DFT results

## TiGe3O8 (Imm2)
DFT-LDA results
remark: doubtful: the cell and its end members may not have kept one structure
ΔE<sub>mix</sub> vs. I4/mmm TiO<sub>2</sub> and I4/mmm GeO<sub>2</sub>: -2.986 meV atom⁻¹